DD-RSH-CAM gives a sulfur atom occupying an oxygen lattice site in baddeleyite-type hafnium(IV) oxide (on the 4e site with 3 Hf + 1 O neighbours at a mean 2.19 Å) a distance from the S atom to its nearest neighbour, Hf (charge 0) of 2.38 Å, a displacement of the S atom from the lattice site (charge 0) of 0.74 Å, a distance from the S atom to its nearest neighbour, Hf (charge -2) of 2.36 Å and a displacement of the S atom from the lattice site (charge -2) of 1.15 Å.
r2SCAN ΔSCF on r2SCAN+rVV10 geometries gives a Cl atom (bonded to Zn; accepting 2 H bonds from O) of intact adsorbed ZnCl2 on am-InGaZnO4 with a surface OH concentration of 6.9 per nm² (coverage 0.86 per nm²) (remark: its lab check passed, but had no case like this; one small patch, and a learned potential made the glass; the surface is metastable, as it has a lower form; a bond of the surface opens) a core-level Cl 2p3/2 binding energy (from the vacuum level of the adsorbate-free surface, calibrated to one measured line) of 203.68 eV.
rev-vdW-DF2//r2SCAN+rVV10 predicts that the reaction Hf(NMe2)4 → C8H23HfN4* + H* (by C-H scission; Hf(NMe2)4 = tetrakis(dimethylamido)hafnium) at a full inhibitor layer of chlorotrimethylsilane (bound by SiMe3Cl → SiC3H9* + Cl*; 2.0 per nm²), less one molecule per cell, on bare W(110) (1.48 nm² cell) (remark: not checked against measurements; the inhibitors move aside, over an unknown barrier) has a reaction energy (from the separated reactants to the adsorbed products) of -2.28 eV.
HISS + transition-state theory with a kT/h prefactor gives V_O near the a-SiO2/a-InGaZnO4 interface (5.9 Å into the amorphous SiO2 from interface 2, total charge 0, reaction: Si-Si + HF → Si-F + H-Si) (remark: one path at one site in one model; not checked against measurements) a log10 of the zero-point-corrected reverse rate per second (at 125 °C) of -14.1 and a log10 of the zero-point-corrected reverse rate per second (at 400 °C) of -2.8.
LAK on r2SCAN geometries gives an In atom (bonded to 6 O; 3.15 Å from the defect) at interstitial H (charge +1; as a hydroxyl; nearest metals Zn at 2.3 Å, In at 2.4 Å, In at 2.5 Å, Zn at 2.6 Å and In at 3.0 Å) in In-Ga-Zn oxide (amorphous, 5:1:6 metal atomic ratio) (remark: such values missed their lab check, which had only other elements; a learned potential made the glass) a quadrupole coupling C_Q of ¹¹⁵In of -148 MHz.
r²SCAN predicts that the Si3≡C• center with its central C replaced by N near the polar-face 4H-SiC/SiO2 interface (0.9 Å into the 4H-SiC from interface 2, the C face, (000-1), of 4H-SiC against SiO2) (remark: one site in one model; shallow levels aren't counted) has a stable charge across the gap of 4H-SiC of 0.00 e.
PBEsol predicts that a gold substitutional in Co (cobalt metal) (No. 225) has a local moment on the solute of 0.1 μB and a change in the total moment from the defect of -2.0 μB.
PBEsol predicts that the band of the rock of CH3 bonded to Si (mixed with the rock of CH3 bonded to Al and Si; the 2nd highest in wavenumber of 3 such; 2 modes per cell) at the reacting site after the step SiMe3(NMe2) → SiMe3* + NMe2* on bare AlN(10-10) (0.9 nm² cell) (remark: the product may have lower forms) has a harmonic wavenumber (intensity-weighted mean) of 800 cm-1.
rev-vdW-DF2 gives SiH3Cl adsorbed on the clean TiN(100) surface (coverage 0.86 per nm², intact) (remark: the program warned about an electronic state; at best metastable, as a reacted form is lower in r2SCAN+rVV10) a shortest bond from adsorbate H to surface Ti of 1.97 Å.
r²SCAN gives a Ga atom (neighbours O at 1.79, 1.82, 1.83 and 1.90 Å; nearest metal Zn at 3.16 Å) in In-Ga-Zn oxide (amorphous, 3:1:1 metal atomic ratio) (defect-free, quenched sample 4) (remark: not checked against measurements; a learned potential made the glass) an initial-state Ga 1s binding-energy shift (relative to its element's mean in the defect-free film) of -0.19 eV.
ωB97M-V//ωB97X-D3(BJ) predicts that the gas-phase electron-impact dissociative ionization SiH2(NCO) + e⁻ → H⁺ + SiH(NCO) + 2e⁻ (remark: not checked against measurements) has a thermochemical threshold energy at 0 K of 15.85 eV.
ωB97M-V/SMD//B3LYP-D4 with no outer waters gives the aqueous conversion of [Co(C5H7O2)(H2O)4]²⁺ (octahedral, quintet, ligand bound by 2 carbonyl O) to [Co(C5H7O2)(H2O)4]²⁺ (octahedral, singlet, ligand bound by 2 carbonyl O) (ligand, in any protonation state: acetylacetonate) (remark: not checked against measurements; a ligand is largely a radical, so the oxidation state is only formal) a standard Gibbs energy change at 25 °C of 27.2 kJ/mol.
HSE06 ΔSCF on r2SCAN+rVV10 geometries predicts that an N atom (bonded to N and C, and to Si of the surface) of intact adsorbed benzotriazole on bare Si(100), with buckled dimers (p(2×2)) (coverage 0.85 per nm²) (remark: its lab check passed, but had no case like this; less sure, as electrons probably drifted into a level that the hole pulls down) has a core-level N 1s binding energy (from the vacuum level of the adsorbate-free surface, calibrated to one measured line) of 406.25 eV.
r2SCAN-D4//ωB97X-D3(BJ) gives an intermediate of the gas-phase ligand exchange Mo(CH2CHCH2)Cp(CO)2 + Al(CH3)3 → Mo(CH2CHCH2)(CH3)(CO)2 + Al(CH3)2Cp (singlet, with both the old and the new bonds) (remark: not checked against measurements) an enthalpy at 298 K relative to the separated reactants of 74.2 kJ/mol.
PW6B95-D3(BJ)//ωB97X-D3(BJ) gives the gas-phase addition WO2Cl2 + HCl → WO(OH)Cl3 (remark: not checked against measurements; part of the path wasn't followed, so the barrier may be higher) an activation enthalpy at 298 K (from separated reactants, singlet path) of 35.6 kJ/mol.
r2SCAN with HSE06 band edges predicts that a tungsten atom occupying a tellurium lattice site in alpha-tellurium(IV) oxide (remark: spin-orbit coupling matters here, and is left out; less sure for a partly filled d or f shell; the host's gap may be too narrow) has a transition level above valence band (+2/0) of 2.04 eV and a transition level below conduction band (+2/0) of 2.13 eV.
rev-vdW-DF2//r2SCAN+rVV10 gives the removal of one surface atom as NH3(g) on rearranged NH2/NH-terminated amorphous Si3N4 after adsorption of 5.2 HCl/nm² (1.16 nm² cell) (remark: not checked against measurements; a rebuilt layer, which a real surface needn't reach; an upper bound; one patch of a glass that a learned potential made) a removal energy (at the easiest site found, with any ligands taken from the surface) of 1.30 eV.
r2SCAN-D4/SMD//B3LYP-D4 with no outer waters predicts that the conversion of [Ge(OH)6]²⁻ and HF to [GeF(OH)5]²⁻ and H2O in the aqueous phase (remark: not checked against measurements, and ωB97M-V/SMD's mean absolute error on binding constants is 8.1 log units) has a log10 of the equilibrium constant at 25 °C of 11.8.
TASK predicts that an O vacancy near the interface of amorphous HfO2 on amorphous InGaZnO4 (0.7 Å into the amorphous HfO2 from interface 2, at a site bonded to 2 Hf + 1 Zn) (remark: one site in one model; one charge is only metastable; a lower structure may be missing; the same calculation in HSE06 missed its lab check) has a transition level above valence band of amorphous InGaZnO4 (+2/0) of 3.00 eV.
one-shot HSE06 on r2SCAN+rVV10 orbitals and geometries predicts that an isolated slab of 11 cation layers cleaved from bulk rutile SnO2 (P42/mnm) along the (001) plane (bare) (remark: not checked against measurements; a one-shot gap may be too wide; the k-mesh can miss a band edge) has an electron affinity (mean of both faces) of 5.21 eV and a theoretical band gap (counting any surface states) of 2.31 eV.
HSE06 gives t-HfO2:Er (P42/nmc) with 6.25% Er on the cation sublattice and 1.56% charge-compensating V_O on the O sublattice (stress-free, one quasi-random Hf30Er2O63 cell) (remark: not checked against measurements; the tetragonal cell is distorted, and is tetragonal only on average) a shortest edge of the pseudocubic cell of 5.080 Å, a middle edge of the pseudocubic cell of 5.100 Å and a longest edge of the pseudocubic cell of 5.179 Å.
B3LYP-D4/C-PCM predicts that the first intermediate in the aqueous cleavage of the Si-N bond of SiF-NH at a corner of the cage Si4(NH)6, whose other corners bear H (a cluster model of silicon nitride) by H3PO4 (3 further explicit waters, etchant at 1 mol/L, associative path; at this point: adduct) has a Si-N distance (bond to the leaving group) of 1.731 Å, a Si-O distance (new bond) of 1.787 Å and an angle between the new bond and the bond to the leaving group of 95 degrees.
r2SCAN with semicore states gives an O atom (bonded to 2 In, 1 Ga and 1 Zn at 1.86 to 2.30 Å) in In-Ga-Zn oxide (amorphous, 3:1:2 metal atomic ratio) (defect-free, quenched sample 7) (remark: such values missed their lab check; a learned potential made the glass) a quadrupole coupling C_Q of ¹⁷O of 2.80 MHz.
scalar-relativistic r2SCAN gives a two-atom system of uncharged N and Hg in free space (lowest electronic state found) a highest occupied orbital energy (1.8 Å apart) of -5.17 eV, a highest occupied orbital energy (2 Å apart) of -5.60 eV, a highest occupied orbital energy (2.2 Å apart) of -5.97 eV and a highest occupied orbital energy (2.4 Å apart) of -6.30 eV.